Computed values

* uncovered (111) face of palladium, N atom (bonded to 2 H and C) of intact adsorbed aniline, adsorbed at an areal density of 0.95/nm²: RPBE ΔSCF on r2SCAN+rVV10 geometries (remark: not checked against measurements) core-level N 1s binding-energy shift (relative to N bonded to 2 H and C in gaseous aniline, after adding the adsorbate-free surface's work function) -1.05 eV